DFT results

compound	space group	system	method	remark	result
BaGeSiS4	P21/m	interstitial H, in the growth that favours it most	r²SCAN+rVV10 with HSE06 band edges	-	formation energy with Fermi level in mid gap 1.46 eV
orthorhombic Ca2TiO4	Pnma, orthorhombic	(110) surface, top layer 2 O, then TiO	DFT-r2SCAN	-	surface energy 1.28 J/m²
cubic BaRh2	Fd-3m, cubic	(100) surface, top layer Ba, then 2 Rh	DFT-r2SCAN	-	work function 2.17 eV
kesterite Ag2ZnGeS4	-	V_{Ge} defect	r²SCAN with HSE06 band edges	further charges may be stable	unpaired electrons (charge +2) 0.00; unpaired electrons (charge +1) 1; unpaired electrons (charge 0) 0.00; unpaired electrons (charge -1) 1; unpaired electrons (charge -2) 0.00
defect chalcopyrite ZnGa2Se4	-	(102) surface, top layer ZnGa2Se3, then Se, from the bulk band edges	DFT-r2SCAN	-	ionization energy 6.27 eV
yttrium aluminum garnet (Y3Al5O12)	-	Cr_{Y} defect	r²SCAN with HSE06 band edges	further charges may be stable	zero phonon line (hole capture at charge -1) 4.25 eV; relaxation energy (hole capture at charge -1) 1.46 eV; mean phonon energy (hole capture at charge -1) 48 meV; lower bound on the Huang Rhys factor (hole capture at charge -1) 30.3; classical barrier to nonradiative capture (hole capture at charge -1) 1.34 eV; emission peak if radiative (hole capture at charge -1) 2.79 eV
triclinic Rb2Cu(H2P2O7)2·2H2O	P-1, triclinic	(010) surface, top layer a half-occupied layer of O, then H	DFT-r2SCAN	-	tensile surface stress averaged over directions 0.4 N/m
corundum-type Mg4Nb2O9	-	(0001) surface, top layer Mg, then 3 O, from the bulk band edges	DFT-HSE06	-	electron affinity 1.26 eV
AgMgAlF6	P-31c	(0001) surface, ending in half a plane of Ag over 3 F, from the bulk band edges	DFT-HSE06	-	ionization energy 6.79 eV
trigonal MgZnS2	P3m1, trigonal	(10-12) surface, top layer a half-occupied layer of Mg, then S	DFT-r2SCAN	-	mean surface energy 0.78 J/m²; filled surface states above valence top 0.70 eV; mean tensile surface stress averaged over directions 0.3 N/m
rhombohedral TlAsO3	R-3, rhombohedral	-	r²SCAN+rVV10	-	energy above hull 0.0 meV/atom; cohesive energy 4.08 eV/atom; density 6.99 g/cm³; formation energy with spin-orbit coupling -1.258 eV/atom
scheelite-type CaMoO4	I4_1/a, tetragonal	C_{O} defect, in the growth that favours it most	r²SCAN with HSE06 band edges	further charges may be stable	formation energy with Fermi level at valence band top (charge -2) 11.98 eV